With r2SCAN, of the electrons alone, we obtain for Mg3ZnTe4 in I-42m an optical index n of 2.356 and a Δn of 0.001.
With anisotropic Eliashberg theory in PBEsol, we obtain for SrCu in P63/mmc a Tc obtained by solving the anisotropic Eliashberg equations of 0.0 K.
With AMSET in r2SCAN with spin-orbit coupling, we obtain for BaSrSeS in R3m (temperature: 300, carriers: electrons, doping: 19) an AMSET electron drift mobility at T = 300 K of 26 cm²/(V s), a S (AMSET, ne = 10¹⁹ cm⁻³, T = 300 K) of -284 uV/K and a (S²σ)_max (n-type, T = 300 K, AMSET) of 19.9 μW/(cm K²).
Calculations on KZnSb in P63/mmc with r2SCAN+rVV10 with independent particles and HSE06's gap, where absorption reaches 1 per μm yield a photon energy at α = 1 × 10⁴ cm⁻¹ of 1.44 eV.
Experiment gives AgI (phase not stated) an electronic permittivity of 4.91 (low temperature). With DFT-r2SCAN, we obtain for AgI in Cm, No. 8 a high-frequency dielectric constant of 5.43, a frequency of the softest optical mode at the Brillouin-zone center of 14 cm^-1, a maximum phonon frequency ω_max at Γ (with NAC) of 150 cm^-1 and an average frequency of the IR-active modes of 28 cm^-1.
With DFT-r2SCAN, we obtain for CuInS₄Sn in Imma, No. 74 a volume per atom of 20.8 A^3/atom.
Calculations on Li₂S₄SbY in C2, No. 5 with r2SCAN with spin-orbit coupling yield a r²SCAN band gap including spin–orbit coupling of 0.94 eV.
Calculations on CaAuGe in P63/mmc with DFT-r2SCAN yield a maximum magnetic moment on an individual atom of 0.14 μB, a magnetisation μ0M of 0.08 T, an unsigned degree of spin polarisation at EF of 5 % and an energetic preference for ferromagnetism over the lowest-lying alternative ordering of 5.7 meV per magnetic atom.